Simulation summary

r²SCAN predicts that indium dissolved at low concentration in dihafnium nitride [P42/mnm, no. 136] has an In solution energy E_sol of 3.23 eV, an indium solution energy E_sol at saturation of 3.83 eV and a lattice volume change per dissolved indium atom of 2.9 Å³. r²SCAN gives indium dissolved at low concentration in ScTi2N3 [Immm, no. 71] an In solution energy E_sol of 2.45 eV, an indium solution energy E_sol at saturation of 2.45 eV and a lattice volume change per dissolved indium atom of 7.0 Å³. r²SCAN gives a dilute In solute in Fe2Ir3 [R-3m] an In solution energy E_sol of 0.23 eV, an indium solution energy E_sol at saturation of 0.64 eV and a lattice volume change per dissolved indium atom of 6.6 Å³. r²SCAN predicts that indium dissolved at low concentration in Ta3W [Immm, no. 71] has an In solution energy E_sol of 0.50 eV, an indium solution energy E_sol at saturation of 0.52 eV and a lattice volume change per dissolved indium atom of 4.9 Å³. r²SCAN predicts that indium dissolved at low concentration in Co3NiSi8 [Pm-3m, no. 221] has an In solution energy E_sol of 1.69 eV, an indium solution energy E_sol at saturation of 1.69 eV and a lattice volume change per dissolved indium atom of 10.6 Å³. r²SCAN predicts that indium dissolved at low concentration in PtSi2 [Pnnm, no. 58] has an In solution energy E_sol of 0.79 eV, an indium solution energy E_sol at saturation of 1.01 eV and a lattice volume change per dissolved indium atom of 9.2 Å³. r²SCAN predicts that indium dissolved at low concentration in monoclinic Nb6C5 has an In solution energy E_sol of 3.16 eV, an indium solution energy E_sol at saturation of 3.16 eV and a lattice volume change per dissolved indium atom of 3.9 Å³. r²SCAN gives a dilute In solute in W7Mo [R-3m] an In solution energy E_sol of 1.72 eV, an indium solution energy E_sol at saturation of 1.79 eV and a lattice volume change per dissolved indium atom of 3.6 Å³. r²SCAN gives a dilute In solute in ScHf6N [C2/c] an In solution energy E_sol of -0.59 eV, an indium solution energy E_sol at saturation of 1.25 eV and a lattice volume change per dissolved indium atom of -3.0 Å³. r²SCAN gives a dilute In solute in TiGe [Pnma] an In solution energy E_sol of 1.41 eV, an indium solution energy E_sol at saturation of 1.41 eV and a lattice volume change per dissolved indium atom of 8.6 Å³. r²SCAN predicts that indium dissolved at low concentration in Ru5Rh [Cm, no. 8] has an In solution energy E_sol of 0.60 eV, an indium solution energy E_sol at saturation of 1.60 eV and a lattice volume change per dissolved indium atom of 5.9 Å³. r²SCAN predicts that a dilute In solute in Hf3Co [Cmcm] has an In solution energy E_sol of -0.27 eV, an indium solution energy E_sol at saturation of 0.47 eV and a lattice volume change per dissolved indium atom of -1.1 Å³. r²SCAN predicts that indium dissolved at low concentration in ZrTiN2 [R-3m, no. 166] has an In solution energy E_sol of 2.20 eV, an indium solution energy E_sol at saturation of 2.20 eV and a lattice volume change per dissolved indium atom of 1.5 Å³. r²SCAN gives indium dissolved at low concentration in MgZr5N6 [C2/m, no. 12] an In solution energy E_sol of 2.01 eV, an indium solution energy E_sol at saturation of 2.01 eV and a lattice volume change per dissolved indium atom of 1.6 Å³.